According to r²SCAN+D3(BJ), monoclinic C₁₄H₁₈Ag₂Cl₄P₂ [C2/m] has a mean distance from the P site to its 2 nearest neighbours of 1.715 Å. At the HSE06 level, monoclinic Rb₂KNaCu₂P₂ [Pm] shows a mean distance from the P site to its 2 nearest neighbours of 2.247 Å. At the HSE06+D3 level, monoclinic C₆H₈P₂ [P2₁/c] shows a mean distance from the P site to its 2 nearest neighbours of 1.798 Å.